{"formula": "a free-standing (10-10) film of 10 cation layers cut from α (corundum, R-3c) Ga2O3", "case": "indexed on a 5.0 × 5.0 × 13.4 Å cell, with 7 H2O taken up on each face per 67 Å² cell", "xc": "r²SCAN+rVV10", "remark": "not checked against measurements; some molecules are loosely bound and turn easily; sensitive to the arrangement of H", "eff. coordination no., cation layer 1 from the higher-vacuum-level side": 5.7, "eff. coordination no., cation layer 2 from the higher-vacuum-level side": 5.7, "eff. coordination no., cation layer 3 from the higher-vacuum-level side": 5.7, "eff. coordination no., cation layer 4 from the higher-vacuum-level side": 5.7, "eff. coordination no., cation layer 5 from the higher-vacuum-level side": 5.7, "eff. coordination no., cation layer 6 from the higher-vacuum-level side": 5.7}
{"formula": "isolated slab with 6 metal-atom layers built from bulk P21/c Hf₀.₅Zr₀.₅O₂ in the (010) orientation", "case": "alternating Hf and Zr planes, 2 O per surface per 27 Å² cell replaced by 2 F each", "xc": "r²SCAN+rVV10", "remark": "not checked against measurements", "eff. coordination no., cation layer 1 from the higher-vacuum-level side": 6.5, "eff. coordination no., cation layer 2 from the higher-vacuum-level side": 6.7, "eff. coordination no., cation layer 3 from the higher-vacuum-level side": 6.7, "eff. coordination no., cation layer 4 from the higher-vacuum-level side": 6.7, "eff. coordination no., cation layer 5 from the higher-vacuum-level side": 6.7, "eff. coordination no., cation layer 6 from the higher-vacuum-level side": 6.8}
{"formula": "free-standing rutile (P42/mnm) SnO₂(100) slab with 6 cation layers", "case": "2×1 (30 Å²), 2×[O ⟶ 2 F] on each face", "xc": "r²SCAN+rVV10", "remark": "not checked against measurements", "ECN of cation layer 1 from each surface, averaged over the two sides": 5.8, "ECN of cation layer 2 from each surface, averaged over the two sides": 6.0, "ECN of cation layer 3 from each surface, averaged over the two sides": 6.0}